{"compound": "InCu₂Sb", "space_group": "#11", "method": "SG4", "remark": "doubtful: it includes the strain energy of another functional's geometry", "enthalpy of formation [eV/atom]": 0.0}
{"compound": "Ni₂CuSn₄", "space_group": "#166", "method": "optPBE-vdW", "enthalpy of formation [eV/atom]": -0.1}
{"compound": "MnAg₃", "space_group": "#129", "method": "PBEsol", "enthalpy of formation [eV/atom]": 0.2}
{"compound": "Pt7Ge3Si", "space_group": "P-6m2", "method": "GAM", "remark": "doubtful: it includes the strain energy of another functional's geometry", "enthalpy of formation [eV/atom]": -0.3}
{"compound": "RhNi₂Sn", "space_group": "#123", "method": "PET-OMat-S (machine-learned potential)", "enthalpy of formation [eV/atom]": -0.2}
{"compound": "YMgAl₄", "space_group": "#216", "method": "SevenNet-0 (machine-learned potential)", "enthalpy of formation [eV/atom]": -0.3}
{"compound": "Sc₆RuS₂", "space_group": "#189", "method": "r2SCAN", "enthalpy of formation [eV/atom]": -1.0}
{"compound": "Ta2NbC3", "space_group": "Cmmm", "method": "PBEsol", "enthalpy of formation [eV/atom]": -0.7}